Simulation summary

Calculations on O_i diffusion in hexagonal TaB2 (P6/mmm, hexagonal) with RPBE on rescaled r2SCAN geometries (remark: not checked against measurements; the real crystal is probably full of vacancies, unlike this ideal one; a lower path may have been missed) yield a migration energy Em within the (001) plane excluding ZPE of 0.84 eV and a migration energy Em within the (001) plane including r2SCAN ZPE of 0.79 eV.

Calculations on ferroelectric orthorhombic (Pca2_1) Hf0.5Zr0.5O2(001) sandwiched between short-circuited Si-terminated CoSi2(001) electrodes (8 cation planes thick, ordered alloy, fluorite-type CoSi2 strained to fit the film, abrupt single-domain model, polarization counted from cubic fluorite, with 1/2 O removed for each outermost cation at its top interface, polarized toward the top interface) with PBEsol with a finer k-mesh on r2SCAN+rVV10 geometries (remark: the same calculation in HSE06 missed its lab check; the electrode is strained by up to 5.1%) yield a conduction-band offset from the electrode Fermi level (P away from the interface) of 1.26 eV, a conduction-band offset from the electrode Fermi level (P toward the interface) of 1.12 eV, a hole Schottky barrier height with polarization pointing away from the interface of 2.76 eV and a depth of the valence-band maximum below the electrode Fermi level (P toward the interface) of 2.90 eV.

With RPBE//r2SCAN+rVV10, we obtain for the reaction O-H* + (O)2Ta(NMe2)3* → (O)3Ta(NMe2)2* + HNMe2 (later ligand exchange; following O-H* + Ta(NMe2)5 → O-Ta(NMe2)4* + HNMe2 and then O-H* + O-Ta(NMe2)4* → (O)2Ta(NMe2)3* + HNMe2; the grafted Ta is bonded to two O and one OH of the surface) on hydroxylated α-Al2O3(0001) surface bearing 15.3 bridging OH per nm² (simulation cell of area 1.37 nm²) (remark: not checked against measurements) a reaction energy to the separated products of 0.56 eV, a ΔE (reaction, separated products, best site found) of -1.27 eV, a ΔE_rxn to the adsorbed products, prior to product desorption of 0.39 eV and a desorption energy of the gaseous byproduct of 0.17 eV.

Calculations on Ti(N(CH3)2)2Cl2 adsorbed on Al-terminated γ-TiAl(110) precovered with 3.7 CH3CH(CH2)CH3 per nm² (1.37 nm² cell) with optB88-vdW//rev-vdW-DF2 (remark: the same calculation in rev-vdW-DF2 missed its lab check on clean surfaces; the surface itself rearranges; may include a further rebuilding of the surface) yield an E_ads (negative if bound) of -0.77 eV.

Calculations on the etch step (*N)2SiF2 + HF(g) + HF(g) → (*N)SiF3 + *NH + HF(g) (HF breaking the Si-N back bond, with a second HF as the proton's relay; once the site has reacted with 1 HF; the site also has a dative bond to *NH2) on β-Si3N4(0001) terminated with 6.0 NH2/nm² and 6.0 NH/nm² (cell area 1.50 nm²) with RPBE//r2SCAN+rVV10 (remark: r2SCAN+rVV10 missed its lab check on barriers; a barrierless path may exist; a higher saddle may lie on the way; a lower path may exist; the saddle covers only a later part of the step; the saddle covers only part of the step) yield a backward barrier from the adsorbed product state of 0.56 eV.

With r2SCAN+rVV10//rev-vdW-DF2, we obtain for dissociation of adsorbed Ru(acac)2(CO)2 into Ru(CH3C(O)CHC(CH2)O)(acac)(CO)2* and H* over Ru(10-15) at a precoverage of 4.1 CH3 per nm² (1.69 nm² cell, acac: acetylacetonate) (remark: the same calculation in rev-vdW-DF2 missed its lab check on clean surfaces' barriers; any barrier to entering the layer is left out) a transition-state level on the energy profile, with the gas-phase reactant as zero of -2.54 eV.

Calculations on Be_i diffusion in cubic TaC (Fm-3m, cubic) with optB86b-vdW on r2SCAN geometries (remark: not checked against measurements) yield a migration barrier in all three dimensions of 2.24 eV and a solution energy at the highest saddle point, relative to bulk Be of 5.71 eV.

Calculations on the reaction Zr-O-H* + GaMe3 → Zr-O-GaMe2* + CH4 (next cycle's ligand exchange; following O-H* + ZrCl4 → O-ZrCl3* + HCl and then O-ZrCl3* + H2O → O-ZrCl2(OH)* + HCl and then O-ZrCl2(OH)* + H2O → O-ZrCl(OH)2* + HCl and then O-ZrCl(OH)2* + H2O → O-Zr(OH)3* + HCl; the grafted Zr is bonded to one O and one OH of the surface) on α-cristobalite SiO2(101) with 4.9 single silanols per nm² (1.63 nm² cell) with transition-state theory on HSE06-D3(BJ)//r2SCAN+rVV10 (remark: r2SCAN+rVV10 missed its lab check on barriers) yield a log10 of the first-order rate constant in s⁻¹ for barrier crossing from the adsorbed state at 300 °C of 6.7 and a log10 of the first-order rate constant in s⁻¹ for barrier crossing from the adsorbed state at 400 °C of 7.6.

Calculations on the reaction Zn-O + NH3 → Zn-NH2 + H-O of one molecule with one Zn-O bond in amorphous-phase InGaZnO4 (at a representative 2.01 Å Zn–O bond, attacked Zn coordinated by 4 O, leaving O by 2 Zn and 2 In at 107°, 118° and 127° to the bond) with r2SCAN+rVV10 (remark: a learned potential made the glass; other bonds change too; the molecule falls apart with next to no barrier) yield a zero-point energy correction to the reaction energy (relative to the free gas and the empty glass) of 0.13 eV.

Calculations on an O atom (bonded to 2 In and 2 Zn at 1.90 to 2.25 Å) in indium zinc oxide (amorphous, 2 In per 1 Zn) (melt-quench model no. 7, without defects) with LAK on r2SCAN geometries (remark: such values missed their lab check; a learned potential made the glass) yield a nuclear quadrupole coupling constant C_Q of ¹⁷O of 1.58 MHz.

With ωB97M-V//ωB97X-D3(BJ), we obtain for PCl2(NiPr2) → PCl2 + NiPr2 (gas phase) (remark: not checked against measurements) a bond dissociation energy (BDE) at 0 K of 3.14 eV.

With HSE06 ΔSCF on r2SCAN+rVV10 geometries, we obtain for a surface N atom (bonded to 3 Ga, and to Al of the adsorbate; level with the adsorbate-free surface's top heavy atom) beside intact adsorbed AlMe2Cl on bare GaN(10-10) (coverage 1.01 per nm²) (remark: its lab check passed, but had no case like this; at best metastable, as a reacted form is lower) a BE(N 1s) relative to E_vac of the surface prior to adsorption (single-line experimental calibration) of 401.63 eV and an EB(N 1s) − EB(substrate N 1s) of -0.15 eV.

Calculations on Zn on In's site next to Zr on In's site in bixbyite In2O3 (Ia-3) (charge +1, spin 1/2, on the In site with 6 O at a mean 2.19 Å and the In site with 6 O at a mean 2.19 Å, about C1 symmetry, nucleus: In with 6 O at 2.12 to 2.26 Å, 2.26 Å from the atom with the most spin) with HSE (remark: the isotropic part lacks core polarization) yield a Fermi contact hyperfine parameter a of ¹¹⁵In of -61.0 MHz and a b(¹¹⁵In) (A∥ = a + 2b) of -2.33 MHz.

Calculations on the reaction Rh(CH3)(CO)2* → Rh(CO)2* + CH3* on Rh(100) with harmonic transition-state theory on optB88-vdW//rev-vdW-DF2 (remark: the same calculation in rev-vdW-DF2 missed its lab check on barriers) yield a log10 of the forward rate constant in s⁻¹ at 200 °C of 12.5, a log10 of the forward rate constant in s⁻¹ at 300 °C of 12.5, a log10 of the forward rate constant in s⁻¹ at 400 °C of 12.5 and a log10 of the backward rate constant in site⁻¹ s⁻¹ at 300 °C and unit coverages of 10.6.

Calculations on a C–P defect pair (C_i–P_C) in 4H-SiC (C k-site, spin moment 1 μB at q = +2, 0 μB at q = +1, not the ground-state structure at q = +1 but a metastable one) with HISS (remark: the pair isn't bound at some charges) yield a configuration coordinate displacement ΔQ for the +2/+1 transition of 1.34 amu^½ Å and a maximum atomic displacement between charge states +2 and +1 of 0.26 Å.

With optB88-vdW//rev-vdW-DF2, we obtain for the reaction Al(dmap)I2* → Al(dmap)I* + I* on Al/Ni-terminated NiAl(110) (dmap: 1-dimethylamino-2-propoxide) (remark: the same calculation in rev-vdW-DF2 missed its lab check; a bond is so stretched that an adsorbate may be little more than its pieces; the barrier may be too low, as DFT didn't follow the whole path) an activation energy from the adsorbed reactant of 0.01 eV.

Calculations on Li on Al's site next to a vacancy of N in wurtzite AlN (P63mc) (charge +2, spin 1/2, about Cs symmetry, nucleus: Al with 4 N at 1.89 to 1.90 Å, 2.87 Å from the atom with the most spin) with HSE yield a ²⁷Al quadrupolar coupling constant of 1.26 MHz, an EFG asymmetry (Vxx − Vyy)/Vzz of 0.79, a ∫(ρ↑ − ρ↓) dV over the atom's Voronoi cell of -0.004 electrons, an integrated s spin density inside the atomic PAW sphere of 0.001 electrons, an atomic p spin population ρp (PAW sphere) of -0.002 electrons and a d-orbital spin population in the atom's PAW sphere of -0.001 electrons.

Calculations on HfO2 in the polar orthorhombic Pca2_1 structure with Sr replacing 3.12% of the cations and O vacancies on 1.56% (compensating) and 1.56% (uncompensated) of the O sites (cell and ions relaxed to zero stress, single Hf31SrO62 SQS cell, single-domain state, 1 along the long axis, 3 along P measured from the fluorite phase) with GGA-PBEsol (remark: not checked against measurements) yield a piezoelectric tensor component e33 of -1.39 C/m2, a piezoelectric tensor component e31 of -1.30 C/m2, a piezoelectric tensor component e32 of -1.39 C/m2, a piezoelectric tensor component e15 of -0.19 C/m2 and a piezoelectric tensor component e24 of 0.64 C/m2.

Calculations on the gas-phase protolysis Ir(EtCp)(CO)2 + HCOOH → Ir(HCOO)(CO)2 + EtCpH (EtCpH: 1-ethylcyclopentadiene) with ωB97X-D3(BJ) yield a first reactant's reacting Ir–C bond length of 2.23 Å, a Mayer's bond order for the reacting iridium-carbon bond in the first-listed reactant of 1.79, a q(Ir) (Hirshfeld, reactant 1) of 0.04 e, a second reactant's reacting H–O bond length of 0.97 Å and a MBO of the reacting H–O bond in reactant 2 of 0.95.

Calculations on B trapped at a vacancy of Al in TiAlN2 (I41/amd) (B next to 3 N, one Ti atom moved from its own site to a site of Al, including the vacancy's formation, B taken from B2H6 with release of H2, removed Al referred to the pure element) with r2SCAN+rVV10 on rescaled r2SCAN geometries (remark: not checked against measurements) yield a dissolution energy neglecting zero-point vibrations of 2.78 eV and a ΔE_sol (with r2SCAN ZPE correction) of 2.48 eV.

With TASK on r2SCAN geometries, we obtain for the P-4m2 phase of Si3Ge with bismuth substituted for 0.521% of its silicon atoms (1.9×10²⁰ dopants per cm³) (chemically ordered alloy, neutral supercell dopants, site coordinated by 2 Si + 2 Ge, host r2SCAN lattice constants, mm2 site symmetry, SOC neglected) (remark: not checked against measurements; another form is close in energy, and other methods may prefer it) a ratio of free-electron concentration to dopant concentration of 1.

Calculations on the Si adatom on Ni/Si-terminated δ-Ni2Si(101) (most stable bulk-truncated termination) with RPBE (remark: the same calculation in r2SCAN missed its lab check on pure metals' adatoms) yield a migration energy along [010] of 0.70 eV and a total activation energy of diffusion (E_form + E_mig) in the [010] direction, stoichiometric crystal at 300 °C of 1.01 eV.

Calculations on the In(CH3)3 + TiCl4 → In(CH3)2Cl + Ti(CH3)Cl3 ligand-exchange transition state in the gas phase (reaction path with spin multiplicity 1) with ωB97X-D3(BJ) yield a magnitude of the imaginary vibrational frequency of 83 cm^-1 and a Hirshfeld charge of the first reactant fragment of -0.07 e.

Calculations on the gas-phase protolysis Pt(CH3)2(cod) + H2O2 → Pt(CH3)(OOH)(cod) + CH4 (cod: 1,5-cyclooctadiene) with ωB97M-V//ωB97X-D3(BJ) (remark: this method missed its lab check on activation energies) yield an enthalpy of the singlet transition state relative to the separated reactants at 298 K of 106.6 kJ/mol.

With transition-state theory on rev-vdW-DF2//r2SCAN+rVV10, we obtain for the etch step (*Ge)2(*SiH)Ge• + CH2F2(g) → (*Ge)2(*SiH)GeF + CH2F(g) (the dangling bond taking F from CH2F2) on (2×1) Si0.5Ge0.5(100) with one hydrogen atom chemisorbed on each atom of the surface dimers (in-plane cell area of 1.22 nm²) (remark: r2SCAN+rVV10 missed its lab check on barriers; one random arrangement of the alloy; semilocal DFT tends to lower or remove radicals' barriers) a log10 of the rate of passage through the TS in s⁻¹ per free site from the gas-phase reactant at 1 Torr and 25 °C of -11.1, a log10 of the rate of passage through the TS in s⁻¹ per free site from the gas-phase reactant at 1 Torr and 250 °C of -4.9, a log10 of the rate of passage through the TS in s⁻¹ per free site from the gas-phase reactant at 1 Torr and 600 °C of -1.3, a base-10 logarithm of the first-order rate constant in s⁻¹ for reaction of the adsorbed reactant at 25 °C of -3.7 and a base-10 logarithm of the first-order rate constant in s⁻¹ for reaction of the adsorbed reactant at 250 °C of 3.4.

Calculations on the reaction AsH3(g) → AsH2* + H* (dissociative adsorption; AsH2 goes to the Ga atom and H to the As atom) at two bonded surface atoms (bare Ga and bare As) on clean GaAs(110), strained by −1.5% in its plane (1.31 nm² cell) with r2SCAN+rVV10 (remark: this method missed its lab check on barriers) yield an activation barrier relative to the adsorbed state of 1.20 eV, a relative energy of the transition state (zero = separated reactants) of 0.54 eV and an activation energy for the back reaction of 0.70 eV.

Calculations on the reaction Ir(cod)(Cp)* → Ir(Cp)* + cod* on Ir(111) precovered with 5.6 NH per nm² (1.61 nm² cell, cod: 1,5-cyclooctadiene) with RPBE//rev-vdW-DF2 (remark: the layer has a lower arrangement that the search missed; the search may have missed a lower arrangement of the layer; DFT didn't follow the whole path; the reactant is unbound in this method, so this means little) yield an activation energy from the adsorbed reactant of 2.10 eV.

With HSE06-D3(BJ)//r2SCAN+rVV10, we obtain for the reaction SiCl4 → SiCl3* + Cl* (dissociative adsorption) on bare monoclinic HfO2(-111) (surface supercell of 1.31 nm²) (remark: not checked against measurements) an adsorption energy prior to reaction, negative for binding of -2.06 eV, a reaction energy ΔE, separated reactants → product of -2.86 eV and an E_rxn at the most stable site found (product vs. separated reactants) of -3.06 eV.

With LAK on r2SCAN geometries, we obtain for MgZnO2 (Pmc21) with Ga on 6.25% of the Zn sites (1.3×10²¹ cm⁻³) (ordered alloy, periodic array of neutral dopants, at the undoped r2SCAN lattice, no spin-orbit coupling) (remark: the same calculation in HSE06 missed its lab check) a calculated doped-minus-undoped band gap difference using the host-like band edges of -0.070 eV.

With LAK on r2SCAN geometries, we obtain for an O atom (bonded to 3 Ga; 3.12 Å from the defect) at interstitial H (charge +1; as a hydroxyl; nearest metals Ga at 2.3 Å, Ga at 2.3 Å, Ga at 2.5 Å, Ga at 2.5 Å and Ga at 3.1 Å) in Ga2O3 with an amorphous structure (remark: such values missed their lab check; a learned potential made the glass) a nuclear quadrupole coupling constant C_Q of ¹⁷O of 3.93 MHz.

With r²SCAN, we obtain for an H atom (neighbours Zn at 1.68 Å (which has 3 O), Zn at 1.77 Å (3 O), In at 2.44 Å (4 O); nearest O at 2.59 and 2.69 Å) at an O vacancy with one H 2.0 Å away (charge 0; as H on metal; the missing O was bonded to 1 In, 1 Ga and 1 Zn; the metals nearest to the vacant site are Ga at 1.7 Å, In at 2.3 Å, Zn at 2.6 Å, Zn at 2.9 Å and Ga at 3.4 Å) in amorphous indium gallium zinc oxide with an atomic ratio of In:Ga:Zn = 2:1:1 (remark: not checked against measurements; a learned potential made the glass; this form is never the stable one in HSE06) an A_iso(¹H) of 92.1 MHz, a principal hyperfine parameter Aii of ¹H (smallest in magnitude) of 88.5 MHz, an intermediate-magnitude principal value of the ¹H hyperfine tensor of 90.0 MHz and a largest-magnitude eigenvalue of the ¹H hyperfine matrix of 97.8 MHz.

With r²SCAN, we obtain for Ti substituting for Rh at the coincidence interface of RhAl(110) with O-terminated α-quartz SiO2(0001) (one solute atom per 1.25 nm², matched at 10:6 surface cells, rotated by 0°, SiO2 strained by 0.9% and -1.1%) (remark: not checked against measurements; an idealized interface, with no sites tried inside the SiO2; the partner has distorted) an impurity segregation energy at the most favourable site with respect to a substitutional lattice site in bulk RhAl (negative = exothermic) of -4.85 eV.